| compound | case | theory | remark | mean Born dynamical charge of barium in the a direction [e] | mean barium dynamical effective charge along the b axis [e] | average c-axis Born charge of barium [e] | mean Born dynamical charge of zirconium in the a direction [e] | mean zirconium dynamical effective charge along the b axis [e] | average c-axis Born charge of zirconium [e] |
|---|---|---|---|---|---|---|---|---|---|
| perovskite-phase BaZrO3 with 2 tantalum substituted for zirconium and 1 barium vacancy for every 8 formula units | lowest arrangement found, stress-free, space group R-3m, pseudocubic axes a ≤ b ≤ c | PBEsol on r²SCAN+rVV10 geometries | not checked against measurements | 2.73 | 2.73 | 2.73 | 6.31 | 6.31 | 6.31 |